DFT results

SrMg2Pt in R3m, no. 160, Mg-site In (site 2 of 2), doped with 12.5% indium by DFT (PBEsol) -> D(E) averaged from about 0.4 eV below to about 0.4 eV above E_F 0.529 states/eV per atom
BaPt2Zn2 in I4/mmm, no. 139 by DFT (r2SCAN) -> unit-cell parameter a 4.367 angstrom, lattice parameter c 10.96 angstrom, density 10.46 g/cm3, mean NN distance 2.742 angstrom, shortest interatomic distance 2.585 angstrom
Co4CdSi3 in R3, no. 146 by DFT (PBEsol) -> net magnetic moment μ 0.19 μ_B/atom
OsRuFe2P4 in Pm, no. 6 by hybrid DFT (HSE06) (remark: doubtful) -> energy of mixing ΔE_mix (reference states: RuFeP2 and OsFeP2, both in space group Pmc21) -3.054 meV per atom
HfZr2CN2 in I4/mmm, no. 139, C-site P, 1/5 substitution by DFT (r2SCAN) -> D(E) averaged from about 0.4 eV below to about 0.4 eV above E_F 0.278 states/eV per atom
ordered Zr0.8Ti0.2N in I4/m, no. 87, (110) face, 15.1 Å thick layer by MACE-MPA-0 (machine-learned potential) -> surface formation energy 2.07 J m-2
Pb3SnSe4, slab cut parallel to the (110) plane, approximately 12 Å thick, {100} in cubic notation, with zinc replacing the outermost tin by HISS -> ionization potential (IP) 4.56 eV
LiCu2Si in Fm-3m, no. 225, Cu-site Cd, 1/16 substitution by DFT (r2SCAN) -> unit-cell parameter a 5.760 angstrom, mean distance between the dopant and its 8 nearest neighbours 2.596 angstrom, ΔV_atom/V_atom 3.109 %
Sr2Au3Ga4Bi in P-4m2, no. 115, neutral Ga vacancy (site 1 of 3), 30-atom cell, chemical potentials of the pure elements by hybrid DFT (HSE06) (remark: doubtful: it includes the strain energy of another functional's geometry) -> E_f 1.36 eV
BeCdSe2 in Pmc21 by DFT (r2SCAN) -> average electron effective mass 0.17 m_e
AgAlSe2 in R-3m, (10-10) surface, 6.4 Å film by TPSS -> ionization potential (IP) 4.67 eV
MgYPt2, slab cut parallel to the (110) plane, ~7 Å thick by optB86b-vdW -> calculated band-gap energy 0.00 eV
rhombohedral lithium metaniobate in R3c, no. 161, Li-site Ca, 1/8 substitution by r2SCAN+D3(BJ) -> substitution energy -0.73 eV
Sn2Te5 in C2/m, (100) surface, 11.7 Å film by hybrid DFT (HSE06) -> calculated direct band gap 1.350 eV
SrZnGa2 in Cmcm, no. 63, (001) face, 13.4 Å thick layer by hybrid DFT (HSE06) -> D(E) averaged from about 0.2 eV below to about 0.2 eV above E_F 0.361 states/eV per atom
Al2PN in P4/mmm by DFT (r2SCAN) -> density 3.321 g/cm3, mean NN distance 2.297 angstrom, avg. distance from N to its 6 NNs 2.313 angstrom, avg. distance from P to its 6 NNs 2.313 angstrom
Cr2SbTe6 in P-31m, no. 162 by DFT (r2SCAN) (remark: not the ground state) -> bulk elastic modulus 34 GPa
HfZrNiGeSi in Cm, no. 8 by BEEF-vdW -> D(E) averaged from about 0.4 eV below to about 0.4 eV above E_F 0.518 states/eV per atom
Rb2Cd2SSe2 in C2/m, (110) surface, 12.2 Å film by DFT (r2SCAN) -> ionization potential (IP) 4.20 eV
Cu3PSSe3 in Cm, no. 8, Se-site Te (site 1 of 2), 1/12 substitution by DFT (PBEsol) -> calculated energy gap between occupied and unoccupied states 0.078 eV
Sr3MnN3 in P63/m, (0001) surface, 7.8 Å film by MACE-MPA-0 (machine-learned potential) -> surface formation energy 0.54 J m-2
MgPtPd4 in Cmmm by HISS -> calculated band-gap energy 0.00 eV
Zr3CoNi2Al3 in P-62m, (10-10) surface, 5.9 Å film by DFT (PBEsol) -> workfunction 3.61 eV
Co3Si2 in P-3m1, no. 164 by HISS -> calculated band-gap energy 0.00 eV